First-principles data

r2SCAN+rVV10 run on Cs₄CaCr₃I₁₂ (cesium calcium chromium iodide) in Im-3 finished: site magnetic moment (max.) = 3.74 μ_B, volume magnetization μ0M = 0.18 T, lowest energy among non-FM spin configurations, referenced to FM = 22 meV per magnetic atom
r2SCAN+rVV10 run on Cu₃O₄ (copper oxide) in P-1 finished: site magnetic moment (max.) = 0.38 μ_B, volume magnetization μ0M = 0.00 T, abs(P(EF)) = 0.00 %, lowest energy among non-FM spin configurations, referenced to FM = -7.7 meV per magnetic atom
r2SCAN+rVV10 run on Y₂Mn₂Te₅ (yttrium manganese telluride) in Immm finished: site magnetic moment (max.) = 4.17 μ_B, volume magnetization μ0M = 0.00 T, lowest energy among non-FM spin configurations, referenced to FM = -214 meV per magnetic atom
r2SCAN+rVV10 run on MgWMo₂Se₆ (magnesium tungsten molybdenum selenide) in P-1 (remark: the magnetic order is undecided) finished: site magnetic moment (max.) = 0.18 μ_B, volume magnetization μ0M = 0.01 T, abs(P(EF)) = 63 %, lowest energy among non-FM spin configurations, referenced to FM = 0.0 meV per magnetic atom